Calculated properties

hybrid DFT (HSE06) run on diamond cubic Si, In–Zn complex (In_Si–Zn_Si), charge 0, spin 1/2, about Cs symmetry, nucleus: In with 3 Si at 2.52 to 2.54 Å and 1 Zn at 2.89 Å, part of the defect, 3.94 Å from the atom with the most spin (remark: the cell is far too small for this state) finished: spin density integrated over the atom's Voronoi cell = 0.017 electrons, s-orbital spin population in the atom's PAW sphere = -0.002 electrons, l = 1 component of the spin population in the atom's PAW sphere = 0.027 electrons, d contribution to the site's PAW-sphere spin magnetisation = 0.008 electrons